Computed values

PBEsol gives the Ta_{Ti}× defect in monoclinic TiTaO4 in P2_1/c (supercell size: 36 atoms) a density of states within about 0.4 eV of the Fermi level of 0.490 states/eV per atom, a spin polarisation near the Fermi level of 21.31 %, a net spin moment of the cell of 4.498 μB and a largest spin moment on one atom of 0.509 μB.